- low-density amorphous InGaZnO₄ (4.75 g/cm³), O atom (bonded to 3 In and 1 Zn at 2.07 to 2.27 Å), non-defective cell, melt-quench realization 1: HSE06 on r²SCAN geometries (remark: such values missed their lab check; a learned potential made the glass; the sign means little, as η is near 1) ¹⁷O QCC (C_Q) -3.23 MHz